Calculations on the band of the bend of OH bonded to Si (mixed with the Si-O stretch of OH bonded to Si; one mode per cell) at the reacting site after the step O-MoCl4* + H2S → O-MoCl3(SH)* + HCl (earlier: MoCl5 binds at O-H and loses Cl as HCl) on OH-terminated α-cristobalite SiO2(101) with 4.9 single Si-OH groups per nm² (1.6 nm² supercell) with rev-vdW-DF2 (remark: not checked against measurements; the product may have lower forms) yield an integrated IR absorption intensity per cell, polarised along the surface normal of 7.2 km/mol.